Computed values

| crystal | symmetry | method | result |
|---|---|---|---|
| Mg8Pt2Au | C2/m | r2SCAN | Pt 5d electron count per atom (filled states) 9.5; band center ε_5d − E_F of occupied Pt states -3.42 eV; Au 5d electron count per atom (filled states) 9.8; band center ε_5d − E_F of occupied Au states -5.22 eV |
| TlAgBaI4 | P21/m | r2SCAN+rVV10 | Tl 6s electron count per atom (filled states) 2.0; occupied Tl 6s band center relative to the valence band maximum -4.35 eV; Tl 6p electron count per atom (filled states) 0.9; Ag 4d electron count per atom (filled states) 9.9; occupied Ag 4d band center relative to the valence band maximum -2.94 eV; Ba 5p electron count per atom (filled states) 6.0 |
| Sc2NiP | Amm2 | r2SCAN | Sc 3d electron count per atom (filled states) 1.9; band center ε_3d − E_F of occupied Sc states -2.32 eV; Ni 3d electron count per atom (filled states) 8.9; band center ε_3d − E_F of occupied Ni states -2.24 eV; P 3p electron count per atom (filled states) 4.1; band center ε_3p − E_F of occupied P states -4.12 eV |
| BaFe2(PO4)2 | P3121 | r2SCAN+U | O 2p electron count per atom (filled states) 5.1; occupied O 2p band center relative to the valence band maximum -4.35 eV |
| CoRh3 | Pm-3m | r2SCAN | Co 3d electron count per atom (filled states) 7.5; band center ε_3d − E_F of occupied Co states -3.11 eV; Rh 4d electron count per atom (filled states) 8.2; band center ε_4d − E_F of occupied Rh states -2.98 eV |
| MnAu4Bi | P4/mmm | r2SCAN | Bi 6p electron count per atom (filled states) 3.2; band center ε_6p − E_F of occupied Bi states -3.80 eV |
| YbPuSi2O7 | C2 | r2SCAN+U | Yb 5d electron count per atom (filled states) 1.0; occupied Yb 5d band center relative to the valence band maximum -5.10 eV; Yb 4f electron count per atom (filled states) 13.2; occupied Yb 4f band center relative to the valence band maximum -1.58 eV; Pu 6d electron count per atom (filled states) 1.2; occupied Pu 6d band center relative to the valence band maximum -5.30 eV |
| PdSbAs | P213 | r2SCAN | As 4s electron count per atom (filled states) 1.7; band center ε_4s − E_F of occupied As states -10.87 eV; As 4p electron count per atom (filled states) 3.5; band center ε_4p − E_F of occupied As states -3.14 eV |